{"formula": "hydroxylated monoclinic HfO2(001) surface (7.6 bridging OH/nm²)", "case": "surface Hf atom (bonded to 6 O, and to F of the adsorbate; 1.0 Å below the adsorbate-free surface's top heavy atom; Hf-O 2.06 to 2.27 Å, Hf-adsorbate F 1.99 Å; one of 2 alike) beside reacted NF3 (split into NO (with O from the slab, on O) and 3 × F (on Hf)), coverage 0.95 per nm²", "xc": "r2SCAN on r2SCAN+rVV10 geometries", "remark": "other products may be lower", "ground-state q_Bader(Hf) [e]": 2.70, "q_Bader(Hf) with the core hole (hole charge included) [e]": 2.86}